Calculated properties

Crystal & Case & Theory & d(Si-Ge) of the new bond, product [Å] & d(Br-Ge) of the new bond, product [Å] \\
\hline
otherwise H-terminated Ge(110) & reaction SiH2Br2(g) → SiH2Br* + Br* (dissociative adsorption) at two bonded surface atoms (bare Ge and bare Ge), 1.36 nm² simulation cell & r2SCAN+rVV10 & 2.40 & 2.36 \\